InGaZnO₄ (amorphous), O atom (bonded to 1 In and 2 Ga; 3.79 Å from the defect) at an O vacancy (charge 0; the missing O was bonded to 3 In and 1 Ga; nearest metals Ga at 1.8 Å, In at 2.0 Å, In at 2.3 Å, In at 2.6 Å and Ga at 3.6 Å)
functional: DFT (r2SCAN)
remark: such values missed their lab check; a learned potential made the glass; it may ionize in a larger cell
¹⁷O QCC (C_Q): 5.43 MHz
EFG asymmetry parameter η: 0.34